Computed values

one H2 molecule on free-standing monolayer h-BN with a single B vacancy, dissociated and chemisorbed by r2SCAN+rVV10 (remark: one such state, which may not be the lowest) → distance dCM along the surface normal from the sheet's mid-plane to the centre of mass 0.00 angstrom, in-plane separation between the molecular center of mass (COM) and the center of the defect 0.29 angstrom, Bader charge of the molecule's atoms together 0.93 e, shortest H(molecule)–N(sheet) distance 1.01 angstrom, H-H distance between the molecule's formerly bonded atoms 1.832 Å, maximum atomic displacement in the sheet 0.27 angstrom
single CH4 molecule on a suspended graphene membrane with a nanopore left by one missing six-membered ring and 6 oxygen atoms replacing the rim carbons, in the physisorbed state by r2SCAN+rVV10 → distance dCM along the surface normal from the sheet's mid-plane to the centre of mass 2.14 angstrom, in-plane separation between the molecular center of mass (COM) and the center of the defect 0.01 angstrom, Bader charge of the molecule 0.01 e, shortest H(molecule)–O(sheet) distance 3.01 angstrom, longest C-H bond length in the molecule 1.091 Å, maximum atomic displacement in the sheet 0.01 angstrom
isolated CH4 molecule on defect-free, free-standing hexagonal bilayer SiO2, at the top of the permeation barrier by r2SCAN+rVV10 → distance dCM along the surface normal from the sheet's mid-plane to the centre of mass 2.06 angstrom, Bader charge of the molecule -0.01 e, shortest H(molecule)–Si(sheet) distance 2.33 angstrom, shortest H(molecule)–O(sheet) distance 1.96 angstrom, longest C-H bond length in the molecule 1.085 Å, guest-induced pore widening (mean lateral shift of the nearest atoms away from the guest) 0.09 angstrom
one H2 molecule on free-standing monolayer 1H-WSe2 with two Se vacancies, one in each face and as close as they can be, at the transition state for passing through by r2SCAN+rVV10 (remark: the gas bonds to the opening on its way, and may stay there; the molecule splits and forms again on the way; the molecule can also react with the sheet) → distance dCM along the surface normal from the sheet's mid-plane to the centre of mass 2.02 angstrom, in-plane separation between the molecular center of mass (COM) and the center of the defect 0.69 angstrom, acute angle between the molecule's axis and the sheet's normal 61 degrees, Bader charge of the molecule -0.07 e, shortest H(molecule)–W(sheet) distance 2.09 angstrom, H-H bond length in the molecule 0.793 Å
one H2O molecule on free-standing monolayer 1H-MoS2 with one Mo vacancy, in the physisorbed state by r2SCAN+rVV10 → distance dCM along the surface normal from the sheet's mid-plane to the centre of mass 4.44 angstrom, in-plane separation between the molecular center of mass (COM) and the center of the defect 1.75 angstrom, angle between the line from the molecule's O to the mean of its H and the normal that points away from the sheet 143 degrees, Bader charge of the molecule -0.02 e, shortest H(molecule)–S(sheet) distance 2.61 angstrom, longest O-H bond length in the molecule 0.967 Å
one H2 molecule on free-standing monolayer 1H-WS2 with two S vacancies, one in each face and as close as they can be, dissociated and chemisorbed by r2SCAN+rVV10 (remark: one such state, which may not be the lowest) → distance dCM along the surface normal from the sheet's mid-plane to the centre of mass 0.00 angstrom, in-plane separation between the molecular center of mass (COM) and the center of the defect 0.02 angstrom, Bader charge of the molecule's atoms together -0.82 e, shortest H(molecule)–W(sheet) distance 1.98 angstrom, H-H distance between the molecule's formerly bonded atoms 2.012 Å, maximum atomic displacement in the sheet 0.18 angstrom